First-principles data

crystal  symmetry  system  functional  result
demicheleite-(Cl) (BiSCl)  -  P_S, 12.5% P substitution  r2SCAN+D3(BJ)  length of lattice vector a 7.757 angstrom; b-axis length 3.994 angstrom; c-axis length 10.01 angstrom; mean dopant-site bond length (CN = 3) 2.682 angstrom; ΔV_atom/V_atom 0.304 %
rhombohedral GeSi13  #160  P_Si (site 5 of 13), 1/39 substitution  DFT-PBE  length of lattice vector a 3.879 angstrom; c-axis length 66.38 angstrom; mean dopant-site bond length (CN = 4) 2.362 angstrom; ΔV_atom/V_atom -0.585 %
willemite-II Si3N4  #220  S_N, 1/16 substitution  DFT-PBE  length of lattice vector a 6.588 angstrom; mean dopant-site bond length (CN = 3) 2.134 angstrom; ΔV_atom/V_atom 4.674 %
cubic NiCuSi (nickel copper silicide)  #216  Ag_Cu, 1/8 substitution  DFT-PBEsol  length of lattice vector a 5.406 angstrom; mean dopant-site bond length (CN = 4) 2.415 angstrom; ΔV_atom/V_atom 2.044 %
rhombohedral InAlSb2 (indium aluminum antimonide)  #160  Si_Sb (next to 3 Al and 1 In), 1/14 substitution  DFT-r2SCAN  length of lattice vector a 4.458 angstrom; c-axis length 22.02 angstrom; mean dopant-site bond length (CN = 4) 2.512 angstrom; ΔV_atom/V_atom -2.012 %
orthorhombic SnGe2SiO8  #35  Bi_Ge (site 1 of 2), 1/4 substitution  DFT-PBE  length of lattice vector a 6.469 angstrom; b-axis length 6.598 angstrom; c-axis length 6.049 angstrom; mean dopant-site bond length (CN = 6) 2.173 angstrom; ΔV_atom/V_atom 7.778 %
trigonal BiSbTe2  #156  -  PBE+D3(BJ)  length of lattice vector a 4.361 angstrom; c-axis length 23.60 angstrom
rhombohedral W-Mo compound WMo3  #166  -  DFT-PBE  length of lattice vector a 8.950 angstrom; c-axis length 2.743 angstrom; calculated density 12.35 g/cm³; average nearest-neighbor distance 2.741 angstrom; minimum nearest-neighbour distance 2.741 angstrom
In2SbBi  -  Ge_Bi (site 2 of 3) in a sheet, 1/6 substitution  DFT-PBEsol  length of lattice vector a 4.742 angstrom; thickness d from the bottommost to the topmost atom 13.43 angstrom; mean dopant-site bond length (CN = 4) 2.898 angstrom; change in the in-plane area per atom -1.196 %
orthorhombic Li2RuSb2 (lithium ruthenium antimonide)  #63  -  DFT-PBEsol  length of lattice vector a 6.035 angstrom; b-axis length 13.91 angstrom; c-axis length 4.980 angstrom
Mo2S3Te  -  sheet  DFT-PBEsol  length of lattice vector a 3.228 angstrom; b-axis length 5.550 angstrom; average nearest-neighbor distance 2.439 angstrom; thickness d from the bottommost to the topmost atom 3.497 angstrom; average distance d_avg from Te to the 3 nearest atoms 2.707 angstrom
orthorhombic MgCd2SSe2  #44  As_S, ε_biaxial = -1.2%, strain plane (001) in the ordered-cell basis, doping level 1/5  DFT-PBE  length of lattice vector a 4.209 angstrom; b-axis length 12.64 angstrom; c-axis length 6.190 angstrom; mean dopant-site bond length (CN = 4) 2.612 angstrom; ΔV_atom/V_atom 0.995 %